{"formula": "Rb4CdAsP", "sg": "R3m", "xc": "DFT-PBEsol", "remark": "doubtful", "mean clamped-ion dielectric constant": 5.203, "polarization-averaged long-wavelength refractive index": 2.281}
{"formula": "H2CdO2", "sg": "P-3m1", "case": "-2.4% biaxial strain in the (0001) plane", "lab value": "unstrained H2CdO2 (P-3m1): refractive index = 1.7 (at 589 nm, least principal value)", "xc": "PBEsol+D3(BJ)", "mean clamped-ion dielectric constant": 3.637, "polarization-averaged long-wavelength refractive index": 1.907, "optical birefringence (extraordinary minus ordinary)": -0.189}
{"formula": "ZrS2", "sg": "P42/nmc", "lab value": "ZrS2 (CdI2 type, P-3m1): electronic permittivity = 9.23 (in the basal plane, 298 K, infrared reflectance)", "xc": "DFT-PBE", "remark": "doubtful", "mean clamped-ion dielectric constant": 13.84}
{"formula": "MgO", "sg": "Fm-3m", "case": "at 10 GPa", "lab value": "MgO (Fm-3m) at ambient pressure: refractive index = 1.7 (approximate); MgO (NaCl type, Fm-3m) at ambient pressure: electronic permittivity = 2.95 (infrared reflectivity oscillator fit)", "xc": "DFT-PBE", "mean clamped-ion dielectric constant": 3.156, "polarization-averaged long-wavelength refractive index": 1.777, "optical birefringence (extraordinary minus ordinary)": 0.000}
{"formula": "CdSnO2", "sg": "I4mm", "case": "on the lattice of MgSnO2", "xc": "PBE+D3(BJ)", "remark": "doubtful", "mean clamped-ion dielectric constant": 5.617, "polarization-averaged long-wavelength refractive index": 2.370}
{"formula": "Cs2Cd2Br3F3", "sg": "R-3m", "xc": "DFT-PBEsol", "remark": "doubtful", "mean clamped-ion dielectric constant": 3.945, "polarization-averaged long-wavelength refractive index": 1.986}
{"formula": "RbYOSe", "sg": "Pmm2", "case": "on the lattice of RbYOS", "xc": "DFT-PBEsol", "remark": "doubtful", "mean clamped-ion dielectric constant": 4.020}
{"formula": "ordered ZrS1.5Se0.5", "sg": "P3m1", "xc": "PBE+D3(BJ)", "remark": "doubtful", "mean clamped-ion dielectric constant": 11.63}
{"formula": "In2Te5", "sg": "I4/m", "case": "+2.25% uniaxial strain along [001], other dimensions held", "xc": "DFT-PBEsol", "remark": "doubtful", "mean clamped-ion dielectric constant": 15.73, "polarization-averaged long-wavelength refractive index": 3.967}
{"formula": "β-TeO3", "case": "-4.5% biaxial strain in the (0001) plane", "xc": "DFT-PBEsol", "remark": "doubtful", "mean clamped-ion dielectric constant": 5.324, "polarization-averaged long-wavelength refractive index": 2.308}
{"formula": "MgCd2Te3", "sg": "Imm2", "xc": "DFT-PBEsol", "remark": "doubtful", "mean clamped-ion dielectric constant": 7.494, "polarization-averaged long-wavelength refractive index": 2.737}
{"formula": "NaH", "sg": "Fm-3m", "lab value": "refractive index = 1.47 (at 589 nm, 298 K)", "xc": "r2SCAN+D3(BJ)-ATM", "mean clamped-ion dielectric constant": 2.893, "polarization-averaged long-wavelength refractive index": 1.701, "optical birefringence (extraordinary minus ordinary)": 0.000}
{"formula": "matlockite (PbFCl)", "sg": "P4/nmm", "case": "-4.5% uniaxial strain along [001]", "lab value": "unstrained PbFCl (P4/nmm): refractive index = 2.15 (single crystal, at 420 nm)", "xc": "DFT-PBE", "mean clamped-ion dielectric constant": 4.618, "polarization-averaged long-wavelength refractive index": 2.149, "optical birefringence (extraordinary minus ordinary)": -0.084}
{"formula": "ZnO", "sg": "P42/mnm", "lab value": "ZnO (wurtzite, P63mc): electronic permittivity = 3.7 (298 K)", "xc": "DFT-PBE", "remark": "doubtful", "mean clamped-ion dielectric constant": 5.210}
{"formula": "zinc blende GaN", "lab value": "electronic permittivity = 5.35 (zinc blende, single crystal, 300 K), refractive index = 2.3 (zinc blende, infrared)", "xc": "DFT-PBEsol", "mean clamped-ion dielectric constant": 5.952, "polarization-averaged long-wavelength refractive index": 2.440, "optical birefringence (extraordinary minus ordinary)": 0.000}
{"formula": "wurtzite ZnS", "sg": "P63mc", "lab value": "ZnS (phase not stated): electronic permittivity = 5.13 (square of refractive index); ZnS (wurtzite, P63mc): size of the birefringence = 0.004 (single crystal, at 1400 nm); ZnS (β, cubic, F-43m): refractive index = 2.368 (single crystal, at 589 nm)", "xc": "PW91+U", "mean clamped-ion dielectric constant": 5.451, "polarization-averaged long-wavelength refractive index": 2.335, "optical birefringence (extraordinary minus ordinary)": 0.022}
{"formula": "Ga2AlPAs2", "sg": "I-4m2", "case": "+2% biaxial strain in the (001) plane", "xc": "DFT-PBE", "remark": "doubtful", "mean clamped-ion dielectric constant": 12.07, "polarization-averaged long-wavelength refractive index": 3.474}
{"formula": "KMgSb", "sg": "P4/nmm", "xc": "DFT (LDA)", "remark": "doubtful", "mean clamped-ion dielectric constant": 7.800, "polarization-averaged long-wavelength refractive index": 2.793}
{"formula": "CsCl-type CsI", "sg": "Pm-3m", "lab value": "electronic permittivity = 3 (mid-infrared, as embedding medium), refractive index = 1.7876 (CsCl structure, at 589 nm, 298 K)", "xc": "DFT-PBE", "mean clamped-ion dielectric constant": 3.194, "polarization-averaged long-wavelength refractive index": 1.787, "optical birefringence (extraordinary minus ordinary)": 0.000}
{"formula": "CdZn3Te4", "sg": "P3m1", "case": "+1.2% biaxial strain in the (0001) plane", "xc": "DFT-PBEsol", "remark": "doubtful", "mean clamped-ion dielectric constant": 9.056, "polarization-averaged long-wavelength refractive index": 3.009}
{"formula": "Li3SbO4", "sg": "I4/mmm", "case": "+1.6% biaxial strain in the (001) plane", "xc": "DFT-r2SCAN", "mean clamped-ion dielectric constant": 3.862, "polarization-averaged long-wavelength refractive index": 1.965, "optical birefringence (extraordinary minus ordinary)": -0.054}
{"formula": "antifluorite Rb2Se", "sg": "Fm-3m", "case": "+2.4% biaxial strain in the (110) plane", "xc": "PBEsol+D3(BJ)", "mean clamped-ion dielectric constant": 3.383, "polarization-averaged long-wavelength refractive index": 1.839}
{"formula": "Cd2ZnS2Se", "sg": "P3m1", "case": "+1.2% uniaxial strain along [11-20]", "xc": "DFT-PBE", "remark": "doubtful", "mean clamped-ion dielectric constant": 6.720, "polarization-averaged long-wavelength refractive index": 2.592}
{"formula": "B1 BaSe", "lab value": "electronic permittivity = 4.97 (rock-salt), refractive index = 2.268 (cubic, at 589 nm, 298 K)", "xc": "DFT (LDA)", "mean clamped-ion dielectric constant": 5.649, "polarization-averaged long-wavelength refractive index": 2.377, "optical birefringence (extraordinary minus ordinary)": 0.000}